DFT-r2SCAN gives polar orthorhombic (Pca21) ZrO2 with Zn on 3.12% of the cation sites and compensating vacancies on 1.56% of the O sites ((111) film at 0% biaxial strain, one quasi-random Zr31ZnO63 cell, uniform polarization reversal with oxygen crossing the cation planes, through Pbcm) (remark: not checked against measurements) an energy barrier for polarization reversal of 136.8 meV per formula unit, an end-point energy difference of the switching path (final minus initial) at fixed dopant arrangement of 0.0 meV per formula unit and a Ps along c (ΔP/2) of 67.5 μC/cm².